First-principles data

formula	case	method	remark	result
gas-phase dissociation GaH2(NEtMe) → GaH(NEtMe) + H	-	ωB97M-V//ωB97X-D3(BJ)	not checked against measurements	bond dissociation energy at 0 K 3.48 eV
[Al(C3H5O3)(H2O)4]²⁺(aq)	octahedral, singlet, ligand bound by 1 alcohol OH and 1 carboxyl O, protonated at coordinated alcohol O; ligand, in any protonation state: L-lactate	B3LYP-D4/C-PCM with no outer waters	-	highest harmonic wavenumber 3802 cm-1
amorphous In-Ga-Zn oxide (In:Ga:Zn = 10:1:1)	O atom (neighbours In at 2.07 Å (which has 5 O), In at 2.10 Å (6 O), In at 2.13 Å (6 O); 2.88 Å from the defect) at an O vacancy (charge 0; the missing O was bonded to 3 In; nearest metals In at 1.9 Å, In at 2.0 Å, In at 2.3 Å, In at 3.5 Å and In at 3.8 Å)	r²SCAN with half a core hole	such values missed their lab check; a learned potential made the glass; it may ionize in a larger cell	shift of the onset of the O K-edge absorption (relative to the same atom without the defect) -0.80 eV; shift of the centroid of the O K-edge absorption (relative to the same atom without the defect) -0.05 eV
solid In(hfac)3	molecular solid, space group: P21/c, formula units per primitive cell: 4, packing: hypothetical, from the Cr analog	rev-vdW-DF2	this method missed its lab check on differences between like compounds; this functional's sublimation energies depend on the pseudopotentials	static sublimation energy (no vibrations) 122.0 kJ/mol; sublimation enthalpy at 298 K (estimated as the static energy minus 2RT) 117.0 kJ/mol; energy to separate the crystal into unrelaxed molecules 128.5 kJ/mol; energy change of a free molecule on relaxing from its shape in the crystal -6.5 kJ/mol
wurtzite AlN with Yb on 8.33% of the cation sites	stress-free, one quasi-random Al44Yb4N48 cell	DFT-LDA	-	static permittivity perpendicular to c (at fixed strain) 8.54; static permittivity along c (at fixed strain) 10.41
splitting of a free GeOF molecule into neutral GeO and F fragments	-	B2GP-PLYP-D3(BJ)//ωB97X-D3(BJ)	not checked against measurements	bond dissociation energy at 0 K 2.29 eV
OH-terminated amorphous HfO2 (6.7 OH nm⁻²)	reaction Hacac → acac* + H* (by O-H scission; Hacac = acetylacetone (enol)), at a gas pressure of 10 Pa, in a 1.19 nm² simulation cell	transition-state theory on optB88-vdW//r²SCAN+rVV10	r2SCAN+rVV10 missed its lab check on sticking probabilities; one patch of a glass that a learned potential made; the product can fall back, so it assumes a further step that takes 1 s; with estimated vibrations	log10 of the net rate per site in s⁻¹, ignoring competing reactions (150 °C) -1.6; log10 of the net rate per site in s⁻¹, ignoring competing reactions (250 °C) -2.3; log10 of the net rate per site in s⁻¹, ignoring competing reactions (350 °C) -4.1; log10 of the net rate per site in s⁻¹, ignoring competing reactions (450 °C) -5.5
amorphous In-Zn mixed oxide with a molar In-to-Zn ratio of 1:1	O atom (bonded to 4 In at 2.11 to 2.46 Å), pristine structure from quench run 3	r²SCAN with semicore states	such values missed their lab check; a learned potential made the glass	quadrupole coupling C_Q of ¹⁷O 2.64 MHz